{"formula": "a-Al₂O₃ with an OH site density of 7.2 sites/nm²", "case": "reaction C10H23OSi* + H2 → C10H24OSi + H* at a full inhibitor layer of (dimethylamino)dimethyl(octyl)silane (bound by SiMe2(nOct)(NMe2) + H* → SiC10H23* + C2H7N; 2.7 per nm²), A = 1.11 nm², P = 10 Pa", "xc": "transition-state theory on HSE06-D3(BJ)//r2SCAN+rVV10", "remark": "r2SCAN+rVV10 missed its lab check on layers' densities and losses; crowded by its periodic images; includes a surface proton's move; one patch of a glass that a learned potential made; the slab has a lower form", "Arrhenius activation energy of the reaction from the adsorbed state (250 °C) [eV]": 1.76, "log10 of the rate constant of the reaction from the adsorbed state in s⁻¹ (250 °C)": -5.4}
{"formula": "a-HfO₂ with an OH site density of 6.7 sites/nm²", "case": "reaction O-H* + HfCl4 → O-HfCl3* + HCl at a full inhibitor layer of hexafluoroacetylacetone (enol) (bound by Hhfac + OH* → C5HO2F6* + H2O; 2.5 per nm²), A = 1.19 nm², P = 10 Pa", "xc": "transition-state theory on r2SCAN+rVV10", "remark": "not checked against measurements; from a constrained structure, not a true saddle; one patch of a glass that a learned potential made; with estimated vibrations", "log10 of the prefactor of the reaction from the adsorbed state in s⁻¹ (250 °C)": 13.1}
{"formula": "methylated amorphous SiO2 (a model of SiOCH), with 2.8 Si-CH3 and 1.4 OH per nm², carrying the product of O-H* + Ru(EtCp)(NC4H4) → O-Ru(EtCp)* + pyrrole", "case": "reaction Ru(EtCp)* + H2 → RuH* + EtCpH, 1.45 nm² of surface per supercell", "xc": "rev-vdW-DF2//r2SCAN+rVV10", "remark": "not checked against measurements; one patch of a glass that a learned potential made; the reference surface relaxed to a lower form; the slab may have a lower form", "reaction energy (from the separated reactants to the separated products) [eV]": 3.45, "reaction energy (from the separated reactants to the separated products, with the surface annealed) [eV]": 3.34}
{"formula": "amorphous MoO3 with 4.1 OH per nm² (a model of molybdenum's native oxide)", "case": "reaction [C2H5O]* + HfCl4 → Cl* + [C2H5O]HfCl3 at a full inhibitor layer of ethanol (bound by EtOH + OH* → C2H5O* + H2O; 3.4 per nm²), less one molecule per cell,, 1.46 nm² cell, gas at 10 Pa", "xc": "transition-state theory on HSE06-D3(BJ)//r2SCAN+rVV10", "remark": "not checked against measurements; no saddle was found; one patch of a glass that a learned potential made; the products lie above the transition state; with estimated vibrations", "log10 of the forward rate per site in s⁻¹, ignoring the reverse reaction (250 °C)": 4.1}
{"formula": "bare Cu(111)", "case": "dicarbonyl(cyclopentadienyl)(ethyl)ruthenium adsorbed on a full inhibitor layer of butanethiol (bound by BuSH → C4H9S* + ½ H2; 6.1 per nm²), 1.48 nm² cell, gas at 10 Pa", "xc": "transition-state theory on rev-vdW-DF2//r2SCAN+rVV10", "remark": "not checked against measurements; with estimated vibrations", "log10 of the equilibrium fractional coverage by the intact molecule, ignoring reactions (250 °C)": -11.4}
{"formula": "NH₂/OH/NH-terminated amorphous Si₂N₂O (1.7, 3.4 and 3.4 groups/nm², respectively)", "case": "reaction O-H* + RuCp2 → O-Ru(C5H5)* + CpH (RuCp2 = bis(cyclopentadienyl)ruthenium), 1.18 nm² of surface per supercell", "xc": "r2SCAN+rVV10", "remark": "this method missed its lab check on barriers; its edge-sharing tetrahedra may be unusually reactive; one patch of a glass that a learned potential made; the slab has a lower form", "activation barrier (from the adsorbed state) [eV]": 2.29, "transition-state energy (relative to the separated reactants) [eV]": 1.47}
{"formula": "clean (110) facet of W", "case": "SiH3(NSi2H6) adsorbed on a full inhibitor layer of butanethiol (bound by BuSH → C4H9S* + ½ H2; 6.1 per nm²), less one molecule per cell,, 1.48 nm² of surface per supercell", "xc": "r2SCAN+rVV10", "remark": "not checked against measurements; the reference layer relaxed to a lower form", "molecular adsorption energy (negative if bound) [eV]": -0.40}
{"formula": "OH-terminated a-WO₃ (4.1 OH/nm²) as a model for tungsten native oxide", "case": "MoO2Cl2 adsorbed on a full inhibitor layer of butylphosphonic acid (bound by BuPO3H2 + OH* → PC4H10O3* + H2O; 1.4 per nm²), A = 1.46 nm², P = 10 Pa", "xc": "transition-state theory on r2SCAN+rVV10", "remark": "not checked against measurements; one patch of a glass that a learned potential made; with estimated vibrations", "log10 of the equilibrium fractional coverage by the intact molecule, ignoring reactions (400 °C)": -8.6}
{"formula": "amorphous InGaZnO4 with 6.9 OH per nm²", "case": "reaction Ru(dmbd)(CO)3 → Ru(dmbd)(CO)2* + CO (Ru(dmbd)(CO)3 = tricarbonyl(2,3-dimethylbutadiene)ruthenium), 1.16 nm² cell", "xc": "r2SCAN+rVV10", "remark": "this method missed its lab check on barriers; one patch of a glass that a learned potential made; the slab has a lower form", "activation barrier (from the adsorbed state) [eV]": 1.48, "transition-state energy (relative to the separated reactants) [eV]": 0.56}
{"formula": "bare Ru(0001)", "case": "reaction Ru(EtCp)2 → C14H17Ru* + H* (by C-H scission; Ru(EtCp)2 = bis(ethylcyclopentadienyl)ruthenium) at a full inhibitor layer of benzoic acid (bound by PhCOOH → C7H5O2* + ½ H2; 1.9 per nm²), 1.57 nm² cell, gas at 10 Pa", "xc": "transition-state theory on optB88-vdW//r2SCAN+rVV10", "remark": "not checked against measurements; the inhibitors move aside, over an unknown barrier; with estimated vibrations", "Arrhenius activation energy of the reaction from the adsorbed state (250 °C) [eV]": 1.49, "log10 of the rate constant of the reaction from the adsorbed state in s⁻¹ (250 °C)": -1.6, "log10 of the reverse rate constant in s⁻¹ (250 °C)": 11.4, "log10 of the reaction probability per collision (250 °C)": -10.1}
{"formula": "a-Si₃N₄ surface bearing 4.3 NH₂ groups and 4.3 NH groups per nm²", "case": "bis(ethylcyclopentadienyl)ruthenium adsorbed on a full inhibitor layer of 1,2-ethanedithiol (bound by ethanedithiol + NH2* → C2H5S2* + NH3; 3.4 per nm²), 1.16 nm² of surface per supercell", "xc": "r2SCAN+rVV10", "remark": "not checked against measurements; crowded by its periodic images; one patch of a glass that a learned potential made; the reference layer relaxed to a lower form; the slab has a lower form", "molecular adsorption energy (negative if bound) [eV]": -0.76}
{"formula": "OH-terminated disordered RuO₂ layer on Ru(0001) at 3.8 OH/nm², modelling native ruthenium oxide", "case": "dicarbonyl(cyclopentadienyl)(ethyl)ruthenium adsorbed, 1.57 nm² of surface per supercell", "xc": "transition-state theory on optB88-vdW//r2SCAN+rVV10", "remark": "not checked against measurements; its electronic state is in doubt; one patch of a glass that a learned potential made", "Arrhenius activation energy of molecular desorption (250 °C) [eV]": 0.98, "log10 of the rate constant of molecular desorption in s⁻¹ (150 °C)": 6.4, "log10 of the rate constant of molecular desorption in s⁻¹ (250 °C)": 8.7, "log10 of the rate constant of molecular desorption in s⁻¹ (350 °C)": 10.2, "log10 of the rate constant of molecular desorption in s⁻¹ (450 °C)": 11.2}
{"formula": "OH-covered wurtzite CoO(0001) (5.7 bridging OH/nm²) as a model for the native oxide on Co", "case": "reaction Ru(tmm)(CO)3 → C7H5O3Ru* + H* (by C-H scission, and then H2O leaves to the gas; Ru(tmm)(CO)3 = tricarbonyl(trimethylenemethane)ruthenium) at a full inhibitor layer of butylphosphonic acid (bound by BuPO3H2 → PC4H10O3* + H*; 2.8 per nm²), 1.40 nm² of surface per supercell", "xc": "r2SCAN+rVV10", "remark": "not checked against measurements", "reaction energy (from the separated reactants to the adsorbed products) [eV]": 1.77, "reaction energy (from the separated reactants to the separated products) [eV]": 2.65}
{"formula": "TiN(100) (clean surface)", "case": "reaction Ru(chd)(CO)3 → C9H7O3Ru* + H* (by C-H scission, on the surface's metal atoms; Ru(chd)(CO)3 = tricarbonyl(1,3-cyclohexadiene)ruthenium) at a full inhibitor layer of ethanol (bound by EtOH → C2H5O* + ½ H2; 6.7 per nm²), 1.78 nm² of surface per supercell", "xc": "rev-vdW-DF2//r2SCAN+rVV10", "remark": "not checked against measurements; from a constrained structure, not a true saddle", "transition-state energy (relative to the separated reactants) [eV]": 3.31, "shift of the transition-state energy by the inhibitor (inhibited less uninhibited surface, each at its best site) [eV]": 3.17}
{"formula": "amorphous TiO2 with 4.1 OH per nm², carrying the product of Ru(acac)2(CO)2 → Ru(acac)2(CO)* + CO", "case": "reaction Ru(acac)2(CO)* + H2 → RuH(acac)(CO)* + Hacac, 1.46 nm² of surface per supercell", "xc": "r2SCAN+rVV10", "remark": "one patch of a glass that a learned potential made", "Ru-O distance at the transition state (a bond that the reaction breaks, longer of two) [Å]": 3.03, "lower bound on the transition state's imaginary frequency [cm-1]": 431, "zero-point correction to the transition-state energy (relative to the separated reactants) [eV]": 0.13}
{"formula": "clean (110) facet of Mo", "case": "MoF6 adsorbed on a full inhibitor layer of trimethoxy(propyl)silane (bound by Si(nPr)(OMe)3 → SiC5H13O2* + CH2O* + ½ H2; 2.0 per nm²), less one molecule per cell,, A = 1.54 nm², P = 10 Pa", "xc": "transition-state theory on rev-vdW-DF2//r2SCAN+rVV10", "remark": "not checked against measurements; the reference layer relaxed to a lower form; with estimated vibrations", "log10 of the equilibrium fractional coverage by the intact molecule, ignoring reactions (400 °C)": 0.0}
{"formula": "silicon (100)-(2×1) surface in which every dimer carries one NH₂ group and one hydrogen atom (NH₂ always on the same side of the row)", "case": "reaction [C4H9S]* + HfCl4 → Cl* + [C4H9S]HfCl3 at a full inhibitor layer of butanethiol (bound by BuSH + NH2* → C4H9S* + NH3; 3.4 per nm²), 1.18 nm² of surface per supercell", "xc": "HSE06-D3(BJ)//r2SCAN+rVV10", "remark": "not checked against measurements; an unconfirmed saddle", "transition-state energy (relative to the separated reactants) [eV]": 0.32, "activation barrier (from the adsorbed state) [eV]": 1.40}
{"formula": "bare Ta(110)", "case": "tetrakis(dimethylamido)hafnium adsorbed, 1.23 nm² cell", "xc": "r2SCAN+rVV10", "molecular adsorption energy (negative if bound) [eV]": -3.52}
{"formula": "clean c-TaN(100), distorted", "case": "tricarbonyl(cycloheptatriene)molybdenum adsorbed, A = 1.54 nm², P = 10 Pa", "xc": "transition-state theory on optB88-vdW//r2SCAN+rVV10", "remark": "not checked against measurements; a structure isn't fully relaxed; its electronic state is in doubt; the adsorbed molecule has a nearly broken bond; the ideal slab's distortion is peculiar to this cell", "log10 of the equilibrium fractional coverage by the intact molecule, ignoring reactions (250 °C)": 0.0}